DFT results

[GGA-PBEsol] Ba3Zr2SnO9 (#123): electron effective mass = 0.44 electron masses